SiH3(NMe2) adsorbed on Ge(100)-(2×1), with one Cl on each dimer atom, undissociated, 0.78 molecules/nm² | rev-vdW-DF2//r2SCAN+rVV10 (remark: not checked against measurements; at best metastable, as a reacted form is lower in r2SCAN+rVV10) | E_ads (negative for stable adsorption): -0.33 eV
CH3 adsorbed on the bare (0001) facet of Ru, undissociated, 0.99 molecules/nm² | RPBE (remark: the same calculation in r2SCAN+rVV10 missed its lab check) | E_ads (negative for stable adsorption): -1.82 eV
Sn(OMe)4 adsorbed on α-cristobalite SiO2(101) with 4.9 single silanols per nm², undissociated, 0.61 molecules/nm² | RPBE-D3//r2SCAN+rVV10 (remark: the same calculation in r2SCAN+rVV10 missed its lab check) | E_ads (negative for stable adsorption): -1.01 eV
CF4 adsorbate on hexagonal La2O3(0001) bearing 10.0 OH per nm² from hydroxylation, undissociated, 0.83 molecules/nm² | r2SCAN+rVV10 in VASP (remark: not checked against measurements; one of several forms of this termination; the surface is metastable, as it has a lower form) | E_ads (negative for stable adsorption): -0.30 eV